First-principles data

L21 TaCo<sub>2</sub>Ga, (001)-plane biaxial strain: -2.4% | PBEsol+DMFT | largest long-lived d-shell local moment in the paramagnetic state: 0.458 μ_B | largest unscreened (instantaneous) d-shell local moment: 1.450 μ_B | ratio of the quasiparticle effective mass to the band mass: 1.812
Pd<sub>4</sub>Ag [R-3m] | GGA-PBEsol | cell parameter a: 2.753 Å | cell length c: 34.09 Å | theoretical density: 11.88 g/cc | ⟨d<sub>NN</sub>⟩: 2.749 Å
CdBe<sub>4</sub>S<sub>2</sub>Se<sub>3</sub> [Imm2], uniaxial [010] strain of +3% | CAM-B3LYP | calculated bandgap energy: 5.99 eV
Mo<sub>2</sub>NbRu<sub>2</sub>Cu [P4mm] | BEEF-vdW | atomic volume: 15.1 Å3/atom
Al3PSb2 [P3m1] | GGA-PBEsol (remark: without LO-TO splitting) | maximum zone-center phonon frequency (no LO-TO splitting): 419 1/cm
Fe3PbSn2 [P6/mmm] | MACE-MPA-0 (machine-learned potential) (remark: not the ground state) | atomic volume: 18.5 Å3/atom
CaPbF<sub>6</sub> [R-3] | GGA-PBEsol (remark: doubtful: two programs disagree under PBEsol) | VRH Poisson's ratio: -0.010
Ba<sub>4</sub>SSe<sub>3</sub> [Cmmm], (100)-plane biaxial strain: +1.2% | PET-OMAD-S+D3(BJ) (machine-learned potential) | atomic volume: 33.6 Å3/atom
K2PdSe2 [Immm] | GGA-PBEsol | atomic volume: 26.4 Å3/atom
KAlSe<sub>2</sub> [R-3m] | BEEF-vdW | minimum optical phonon frequency ω<sub>min</sub> at the Γ point (imaginary modes negative): 96.48 1/cm
NaAgGa<sub>2</sub>Te<sub>4</sub> [I-4] | HSE | highest Gamma-point phonon wavenumber of the calculated cell: 207.3 1/cm
InPS2Se2 [P1] | PET-MAD-S 1.6 (machine-learned potential) | E<sub>f</sub>: -0.44 eV atom⁻¹
TiRhZn [P4mm] | HSE | electronic DOS in a window of about ±0.2 eV centered on the Fermi energy: 0.208 states/eV per atom
hexagonal Mn<sub>3</sub>Ge [P6<sub>3</sub>/mmc], (0001)-plane biaxial strain: +1.6% | PBEsol+DMFT | largest long-lived d-shell local moment in the paramagnetic state: 3.245 μ_B | largest unscreened (instantaneous) d-shell local moment: 3.478 μ_B
Ag<sub>2</sub>LaAs<sub>2</sub> [P-3m1] | DFT-LDA | atomic volume: 21.8 Å3/atom
ScBi<sub>3</sub>Se<sub>4</sub>Cl<sub>4</sub> [Cm] | HSE06+D3(BJ) | calculated bandgap energy: 2.24 eV
V<sub>2</sub>O<sub>5</sub> [P-1], uniaxial [100] strain of -2% | rVV10 (remark: doubtful) | cell parameter a: 4.197 Å | cell length c: 6.743 Å | ⟨d<sub>NN</sub>⟩: 1.687 Å | min. O–1NN distance: 1.602 Å
LiGaSn [Fmmm] | GGA-PBEsol | electronic DOS in a window of about ±0.2 eV centered on the Fermi energy: 0.320 states/eV per atom | orientationally averaged unscreened plasma frequency: 4.934 eV | ρ × λ (directional average): 16.86 10⁻¹⁶ Ω m²
HfTiCu [I4mm] | HSE | electronic DOS in a window of about ±0.2 eV centered on the Fermi energy: 0.381 states/eV per atom | mean Fermi velocity ⟨v<sub>F</sub>⟩: 4.154 10⁵ m/s | G<sub>Hill</sub>: 59.24 GPa | aggregate Young's modulus Y (VRH): 153.1 GPa | elastic stiffness constant C<sub>11</sub>: 202.7 GPa | elastic stiffness constant C<sub>12</sub>: 75.81 GPa
PtAuSn<sub>4</sub> [P4/mmm] | GAM | atomic volume: 25.9 Å3/atom
AlBP<sub>2</sub> [R3m], [1-100]–[0001] shear strain: +3.6% | TASK | calculated bandgap energy: 1.01 eV
MnPtBr<sub>6</sub> [R-3] | HISS | elastic stiffness constant C<sub>44</sub>: 19.50 GPa | highest Gamma-point phonon wavenumber of the calculated cell: 243.3 1/cm | highest spin moment of any atom: 4.704 μ_B | VRH Poisson's ratio: 0.269 | isotropic aggregate V<sub>P</sub>: 3.054 km s⁻¹ | transverse sound velocity v<sub>t</sub> of the polycrystalline aggregate: 1.716 km s⁻¹
HfSnSSe3 [P3m1], at 1.5 GPa | r2SCAN+rVV10 (remark: without LO-TO splitting) | maximum zone-center phonon frequency (no LO-TO splitting): 305 1/cm
Cd<sub>2</sub>Zn<sub>5</sub>S<sub>4</sub>Se<sub>3</sub> [R3m] | PET-OMAD-S (machine-learned potential) (remark: without LO-TO splitting) | maximum zone-center phonon frequency (no LO-TO splitting): 324 1/cm